Computed values

| crystal | space group | functional | remark | formation energy from the elements [eV per atom] |
|---|---|---|---|---|
| Ca4TeSe3 | R-3m | PBEsol | - | -1.94 |
| TiV5Sn2 | P-4m2, #115 | HSE06 | doubtful: it includes the strain energy of another functional's geometry | -0.14 |
| Zn4SnTe5 | I4/mmm | optB86b-vdW | doubtful: it includes the strain energy of another functional's geometry | -0.18 |
| TiWSi | I4mm, #107 | optB88-vdW | - | -0.28 |
| Ni3AuSn2 | P-3m1, #164 | LDA | - | -0.11 |
| CaCo2As2 | P-3m1, #164 | SCAN | doubtful: it includes the strain energy of another functional's geometry | -0.52 |
| Ba3In2Zn | P4/mmm, #123 | PET-OMAD-S (machine-learned potential) | - | -0.31 |
| NaK3TiS4 | P-43m, #215 | r2SCAN | - | -1.28 |
| V2Pt3Ir3 | P-6m2 | AM05 | doubtful: it includes the strain energy of another functional's geometry | -0.44 |
| PtAg3 | P4/mmm, #123 | TPSS | - | 0.00 |
| Mo4Rh | R-3m, #166 | MACE-MPA-0 (machine-learned potential) | - | 0.09 |
| CuScAl4O8 | R3m | r2SCAN | - | -2.96 |
| Ni6TaSb | Cmmm, #65 | PET-OMat-S (machine-learned potential) | - | -0.21 |
| YHf2N3 | I4/mmm, #139 | HSE06 | - | -1.76 |
| KIrS2 | R3m, #160 | RPA@r2SCAN | - | -0.90 |
| Mg3SSeTe | Imm2 | PBEsol | - | -1.13 |